First-principles data

crystal, case, method, remark, "ΔE_removal at the most favorable site found, with any ligands drawn from the surface [eV]"
"(2×1) Si(100) with H on every dimer atom, one each, after 6.8 nm⁻² of the H is displaced by Cl", "removal of one surface atom as SiCl(g), 1.18 nm² surface cell", HSE06//r²SCAN+rVV10, not checked against measurements; an upper bound, 5.99